Calculated properties

Formula, Symmetry, Case, Theory, Remark, EA [eV]
(11-20)-oriented ordered Cd0.25Zn0.75S0.5Te0.5 surface, P3m1, d_slab = 8.3 Å, GGA-PBEsol, -, 3.77
Cs2NaScH6, Fm-3m, "(110) surface, 9.4 Å film", N12-SX, -, 1.53
(0 1 0)-oriented aluminum orthoniobate surface, C2/c, d_slab = 10.1 Å, LAK, -, 3.85
Cs2Ga2As2O, C2/m, "(110) surface, 3.8 Å film", DFT-LDA, -, 2.06
indium(I) tetraiodoindate(III), -, "slab cut parallel to the (001) plane, ~11 Å thick, outermost I replaced by Br", DFT-LDA, -, 4.26
Ba2CaS3, Immm, "(001) surface, 13.0 Å film", r2SCAN meta-GGA, -, 1.19
(1 1 0)-oriented NaCl-type barium polonide surface, -, d_slab = 12.5 Å, r2SCAN meta-GGA, -, 2.44
(0 0 1)-oriented TlFeBr4 surface, Pnna, d_slab = 10.1 Å, HISS, not the ground state, 4.68
(1 0 0)-oriented Zn2CdO3 surface, Cmc21, d_slab = 10.1 Å, HSE06@PBE, -, 5.33
(11-20)-oriented ZnAlSbTe surface, R3m, d_slab = 6.5 Å, r2SCAN meta-GGA, -, 4.47
(0 1 0)-oriented Cd2HgO3 surface, Imm2, d_slab = 16.2 Å, HLE17, -, 6.34
(1 0 0)-oriented ordered In0.2Ga0.8Sb surface, Imm2, d_slab = 4.4 Å, HSE06 hybrid DFT, -, 3.67
(1 0 0)-oriented ordered Zr0.5Ti0.5O2 surface, P-421m, d_slab = 9.4 Å, HSE12, -, 3.78
(1 0 0)-oriented Y2NBi surface, P4/nmm, d_slab = 9.0 Å, r2SCAN meta-GGA, -, 2.82
Cd3ZnS2Se2, Amm2, "(010) surface, 10.5 Å film", TASK, -, 2.96
(1 1 1)-oriented Ra2Sn surface, Fm-3m, d_slab = 4.9 Å, r2SCAN+SOC, -, 2.01
ZrTeS4, C2/m, "2D slab, number of layers: 5", DFT-LDA, -, 5.10
(11-20)-oriented BaRuPtO6 surface, P312, d_slab = 7.9 Å, HSE06 hybrid DFT, -, 5.00
(1 0 0)-oriented ordered Sn0.25Ge0.75 surface, C2, "H-passivated thin film, t = 10.4 Å", GGA-PBEsol, -, 3.84
Hf3S3Se2Te, -, 2D slab, mTASK, doubtful, 4.33
imiterite (Ag2HgS2), P21/c, "(0 1 0) surface, d_slab = 15.7 Å", PBEsol+D3(BJ), -, 4.57
Al2GaPAs2, Imm2, "(010) surface, 5.9 Å film", r2SCAN meta-GGA, -, 4.84
(11-20)-oriented KNCO surface, R3m, d_slab = 12.5 Å, HSE06 hybrid DFT, -, 1.04
(10-10)-oriented K2AgVCl6 surface, P-3m1, d_slab = 5.9 Å, HSE06 hybrid DFT, -, 3.65
ordered InP0.8Sb0.2, -, "slab cut parallel to the (010) plane, approx. thickness: 11 Å, orientation: {110} (parent cubic basis)", r2SCAN meta-GGA, -, 4.06
BaCuBiSe3, P21/m, "(010) surface, 6.2 Å film", GGA-PBEsol, -, 3.38
PbSnSTe, Cm, "(010) surface, 8.6 Å film", HISS, -, 3.56
(0 1 0)-oriented Cs2PbSn2Te4 surface, C2/m, d_slab = 8.8 Å, HSE03, -, 3.39
(0 1 0)-oriented K2AuAgO4 surface, Amm2, d_slab = 6.4 Å, r2SCAN+D3(BJ)-ATM, -, 3.80
(11-20)-oriented Ga3N2P surface, P3m1, d_slab = 6.8 Å, DFT-LDA, -, 4.52
YHBrI, R3m, "2D slab, number of layers: 3", r2SCAN+D3(BJ), doubtful, 3.18
(0001)-oriented hexagonal tripotassium bismuthide surface, P63/mmc, d_slab = 10.9 Å, r2SCAN+SOC, -, 1.91